Calculated properties

With r²SCAN, we obtain for V2WMo (F-43m) a net magnetization of 0.00 μB/atom.
As measured, BeH2 (amorphous) has a density of 0.65 g/cm³ (298 K). Calculations on α-BeH2 (No. 72) (no spin) with r2SCAN+rVV10 yield a mass density of 0.79 g/cc and an energy of cohesion of 2.95 eV per atom.
With r²SCAN, we obtain for LaNiGe3 (I4mm) a bulk modulus of 99 GPa.
Experiment gives Ni2MnGa (14M martensite) a saturation magnetisation of 0.603 T (nominal composition). Experiment gives Ni2MnGa (tetragonal martensite) an ordered moment of 2.83 μB (for Mn, extrapolated to 0 K by fit, polarised neutron scattering). Calculations on Ni2MnGa (I4/mmm) with r²SCAN yield a maximum on-site magnetic moment of 3.62 μB, a saturation magnetic polarisation Js of 1.15 T, an abs(P(EF)) of 2 % and an energy advantage of parallel spin alignment over the best alternative arrangement of 59 meV per magnetic atom.
With r²SCAN, we obtain for RhMgNaH6 (No. 216) a computed Eg (direct) of 3.85 eV.
Calculations on Al6PtCa (No. 123) with r²SCAN yield an atomic volume of 19.4 Å3/atom.
Calculations on VTaSi (No. 69) (no spin) with r²SCAN yield a shear modulus of elasticity of 111 GPa and an elastic modulus (E) of 282 GPa.
With r²SCAN, we obtain for a (211)-oriented face-centered cubic Ir surface a surface energy σ of 3.01 J m-2.
Experiment gives SnTe (Fm-3m) a bulk modulus of 42 GPa (rock-salt). With r²SCAN, we obtain for rock-salt SnTe (No. 225) a bulk modulus of 44 GPa.
Calculations on AlZnSbTe (No. 160) with r²SCAN yield a shear modulus of elasticity of 29 GPa and an elastic modulus (E) of 73 GPa.
Calculations on CaLi2I4 (No. 12) with r2SCAN+rVV10 yield an atomic volume of 35.5 Å3/atom.
With r2SCAN+rVV10, we obtain for Cd3Te2S (No. 44) a mass density of 5.56 g/cc, an energy above the convex hull of competing phases of 20 meV atom⁻¹ and an energy of cohesion of 2.60 eV per atom.